Simulation summary

compound, case, functional, remark, result
Gd-substituted polar orthorhombic ZrO2 with Gd on 6.25% of cation sites and 1.56% of the O sites vacant to compensate it, "film orientation (001), biaxial strain -3%, alloy model: one Zr30Gd2O63 SQS, domain state: single, tensor axes: 1 = long axis, 3 = P direction from the fluorite reference", GGA-PBEsol, not checked against measurements; functionals disagree widely, 33 component of the piezoelectric stress tensor e 0.37 C/m2
"SiH2(NEt2)2 adsorbed on Si(100)-(2×1), with one Cl on each dimer atom", molecularly adsorbed at 0.42 per nm², r2SCAN+rVV10, -, "total Bader charge summed over the adsorbate atoms, net of nuclear charge 0.02 e; adsorption-induced vacuum level shift -0.10 eV"
the gas-phase reaction CH3CH2CH3 → CH3CHCH3 + H, -, RPBE//PBE0-D3(BJ), not checked against measurements, 298 K enthalpy of reaction 378.6 kJ/mol
unsupported (-101) nanosheet comprising 8 cationic layers of m-HfO2 (P21/c), "1-by-2 cell, both faces clean", r2SCAN+rVV10, this method missed its lab check, "bulk-referenced out-of-plane strain between cation planes 1 and 2 (labeled from the surface, two-face average) -9.4 %; bulk-referenced out-of-plane strain between cation planes 2 and 3 (labeled from the surface, two-face average) -1.0 %; bulk-referenced out-of-plane strain between cation planes 3 and 4 (labeled from the surface, two-face average) 0.7 %; bulk-referenced out-of-plane strain between cation planes 4 and 5 (labeled from the surface, two-face average) -1.4 %"